formula, case, method, remark, calculated mean position of the lowest majority-spin V d level in the band gap above the VBM [eV], calculated bottom of the lowest majority-spin V d level in the gap (above the valence band edge) [eV], calculated top of the lowest majority-spin V d-derived in-gap level above the valence band maximum [eV], percentage occupation of the lowest majority-spin V d-derived level in the band gap [%], share on V of the lowest majority-spin V d level in the gap [%]
4H-SiC (P63mc) with V on 2.78% of the C sites (1.3×10²¹ cm⁻³), "periodic array of neutral dopants, site beside 4 Si (hexagonal), at the undoped r2SCAN lattice, site symmetry m, no spin-orbit coupling", LAK on r²SCAN geometries, "not checked against measurements; another form is close in energy, and other methods may prefer it", 0.53, 0.32, 0.74, 100, 49